Relaxed structures from a DFT study of Ca on Zr's site next to Cl on O's site in ZrO2 (P21/c); on the O site with 3 Zr at a mean 2.09 Å

They can include metastable forms, forms that only their symmetry keeps from distorting, and reference structures, such as a clean host or a free molecule. Many lattices were held, and may come from another functional. Learned potentials proposed many of the starting structures, and made any amorphous part.

A supercell with the defect (1 Ca, 1 Cl, 95 O and 47 Zr atoms, net moment 1 μB), relaxed in HSE06:
144
Lattice="-4.2917 -10.4497 -5.2508 4.2917 -10.4497 5.2508 -11.1685 5.2249 5.2802" pbc="T T T"
Zr -3.379 -10.236 -3.718
O -4.845 -9.011 -2.78
O -4.436 -11.863 -2.663
O -4.488 -6.51 -2.473
O -7.896 -9.406 -1.986
O -2.55 -4.228 -1.927
O -2.599 -14.765 -1.838
O -2.597 -9.548 -1.839
Zr -6.049 -5.428 -1.497
Ca -5.991 -10.456 -1.415
Zr -3.829 -13.248 -1.124
Zr -8.972 -8.031 -1.079
Zr -3.772 -8.028 -1.087
O -2.123 -17.379 -0.76
O -2.116 -12.154 -0.784
O -12.379 -6.952 -0.786
O -2.103 -6.885 -0.757
O -7.26 -6.898 -0.743
O -7.519 -11.945 -0.538
O -0.159 -3.971 -0.169
O -0.221 -19.65 -0.131
O -5.402 -14.37 -0.138
O -0.224 -14.412 -0.122
O -10.527 -9.183 -0.098
O -0.211 -9.188 -0.123
O -10.534 -3.941 -0.108
O -5.351 -3.889 -0.111
O -5.253 -9.014 0.027
O -4.917 -6.424 0.136
O -4.887 -11.773 0.201
O -10.097 -6.473 0.163
O -2.891 -3.727 0.635
O -3.032 -13.991 0.77
O -8.166 -8.769 0.772
O -2.933 -8.791 0.776
O -13.337 -3.524 0.798
O -8.198 -3.527 0.794
Zr -1.107 -2.548 0.984
Zr -1.334 -18.071 1.121
Zr -1.348 -12.844 1.109
Zr -11.644 -7.617 1.136
Zr -6.467 -7.609 1.115
Zr -1.314 -7.618 1.121
Zr -11.654 -2.395 1.118
Zr -6.527 -2.368 1.128
Zr -6.426 -12.862 1.158
Zr -4.22 -15.456 1.529
Zr 0.903 -15.44 1.521
Zr -9.395 -10.231 1.529
Zr -4.225 -10.207 1.536
Zr 0.906 -10.243 1.53
Zr -4.205 -4.989 1.523
Zr 0.963 -5.044 1.537
Zr -4.459 0.377 1.54
Zr -9.406 -5.001 1.552
O -7.7 -11.393 1.837
O -2.553 -16.613 1.874
O -2.533 -11.372 1.871
O -2.551 -6.183 1.897
O -12.818 -6.116 1.855
O -7.714 -6.132 1.871
O -7.764 -0.909 1.852
Cl -2.996 -1.629 2.293
O -5.796 -14.34 2.52
O -0.649 -14.322 2.51
O -10.963 -9.116 2.524
O -5.818 -9.124 2.541
O -0.637 -9.123 2.521
O -0.63 -3.956 2.486
O -10.964 -3.883 2.527
O -5.8 -3.878 2.504
O -5.976 1.384 2.488
O -5.369 -16.995 2.764
O -10.518 -11.797 2.799
O -5.369 -11.799 2.785
O -0.195 -11.79 2.779
O -10.508 -6.571 2.786
O -5.369 -6.576 2.754
O -0.186 -6.587 2.762
O -10.533 -1.343 2.77
O -5.533 -1.317 2.813
O -8.626 -14.762 3.427
O -3.459 -14.748 3.409
O -8.624 -9.543 3.397
O -3.464 -9.525 3.414
O 1.711 -9.52 3.379
O -8.621 -4.302 3.423
O -3.47 -4.297 3.426
O -8.667 0.89 3.418
Zr -6.925 -10.668 3.741
Zr -1.772 -10.677 3.734
Zr -6.941 -5.465 3.723
Zr -1.767 -5.452 3.733
Zr -12.076 -0.228 3.722
Zr -6.917 -15.88 3.757
Zr -12.074 -10.677 3.781
Zr -12.075 -5.449 3.76
Zr -6.992 -0.221 3.785
Zr -9.775 2.413 4.116
Zr -9.826 -13.288 4.183
Zr -4.669 -13.283 4.172
Zr 0.506 -13.291 4.169
Zr -9.832 -8.071 4.166
Zr -4.694 -8.058 4.156
Zr 0.495 -8.075 4.15
Zr -4.764 -2.869 4.179
Zr -9.841 -2.843 4.178
O -8.138 -12.145 4.489
O -2.992 -12.138 4.49
O -8.147 -6.917 4.493
O -3.007 -6.897 4.491
O -8.169 -1.698 4.525
O 2.152 -12.055 4.636
O -6.261 -9.178 5.13
O -1.134 -9.117 5.133
O -6.267 -3.955 5.138
O -10.872 3.938 5.317
O -10.956 -11.734 5.423
O -5.807 -11.716 5.39
O -0.677 -11.665 5.415
O -10.952 -6.51 5.414
O -5.806 -6.487 5.377
O -0.646 -6.473 5.384
O -10.929 -1.275 5.408
O -5.841 -1.29 5.433
O 1.273 -8.856 5.998
O -9.042 -8.771 6.011
O -3.949 -8.714 6.046
O -3.902 -3.536 6.028
O -9.051 -3.552 6.054
O -9.055 1.709 6.055
Zr -7.36 -7.62 6.36
Zr -2.261 -7.553 6.352
Zr -7.367 -2.408 6.4
Zr -5.131 -10.226 6.771
Zr -5.111 -4.993 6.787
O -8.577 -11.374 7.129
O -3.423 -6.105 7.124
O -8.589 -6.191 7.169
O -8.551 -0.933 7.153
O -6.678 -9.098 7.751
O -6.671 -3.893 7.773
O -6.216 -6.562 7.989
Zr -7.777 -5.446 9.001
